Calculated properties

We ran PBEsol on NiPt (space group R-3m) (remark: without LO-TO splitting) and found that its top zone-centre optical mode is 282 1/cm.